First-principles data

Mo3VS8 (space group P-6m2), at 3 GPa by HSE06+D3(BJ) → largest atomic spin magnetic moment 1.073 μB
zinc aluminate spinel by DFT-r2SCAN → effective mass of electrons 0.37 m_0